Computed values

crystal; space group; case; functional; remark; enthalpy of formation [eV atom⁻¹]; measured
Al2Zr6BC; R-3m, no. 166; 2/2 superlattice; PET-OMat-S (machine-learned potential); -; -0.47; -
ordered Ba0.5Sr0.5O2; C2/m, no. 12; 1/1 superlattice; r²SCAN; -; -2.13; -
antiperovskite InTi3N; -; -; RPA@r2SCAN; -; -0.88; -
Cr2V; I4/mmm, no. 139; -; GGA-PBEsol; -; -0.09; -
ordered CuAl0.5Ga0.5Te2; I-4, no. 82; 1/1 superlattice; GGA-PBEsol; -; -0.27; -
ordered Mg2Zn0.5Hg0.5As2; P3m1, no. 156; 2/2 superlattice; HSE; -; -0.50; -
AlScTe3; Pmm2, no. 25; 2/2 superlattice; SevenNet-0 (machine-learned potential); -; -0.74; -
NbMoB4; P6/mmm; 2 + 2 superlattice; HSE; doubtful: it includes the strain energy of another functional's geometry; -0.53; -
GaAuBa; Pnma, no. 62; -; r2SCAN+SOC; doubtful: it includes the strain energy of another functional's geometry; -0.65; -
Ni8FeCr; P4/m, no. 83; 1/1 superlattice; GGA-PBEsol; doubtful; -0.02; -
ScCd2N; R-3m, no. 166; -; LDA; doubtful: it includes the strain energy of another functional's geometry; 0.16; -
ordered Cs2.5K0.5Sb; P-6m2, no. 187; -; GGA-PBEsol; -; -0.40; -
Ru3P2; P-3m1, no. 164; -; GGA-PBEsol; -; -0.54; -
Al2Pt2LaAg; P-3m1, no. 164; -; N12; -; -0.84; -
Sr2CeZrN4; P2/c; 2 + 2 superlattice; HSE; -; -1.39; -
RhLaSr; Cmcm, no. 63; -; r2SCAN+rVV10; -; -0.46; -
ordered AlSb0.5As0.5; P-6m2, no. 187; 1/1 superlattice; r2SCAN+D3(BJ); doubtful: it includes the strain energy of another functional's geometry; -0.11; -
ordered Cs0.5Rb0.5HTe; Pm, no. 6; 1/1 superlattice; r²SCAN; -; -0.66; -
tantalum diselenide; -; nanosheet; HSE06+D3(BJ); doubtful: it includes the strain energy of another functional's geometry; -0.70; -
Zn2RhMn; P4/mmm, no. 123; -; r²SCAN; -; -0.36; -
manganese disulfide; P-3m1, no. 164; -; mBEEF; doubtful: it includes the strain energy of another functional's geometry; -0.67; MnS2 (Pa-3): formation enthalpy -223.9 kJ/mol (298 K)
Pd4Al3Ga3; P2/c; 2 + 2 superlattice; GGA-PBEsol; -; -0.67; -
Co3Cu; Imm2; -; MACE-MPA-0 (machine-learned potential); -; 0.11; -
PtIrFeCr; Pmm2, no. 25; 2/2 superlattice; MACE-MPA-0 (machine-learned potential); not the ground state; -0.17; -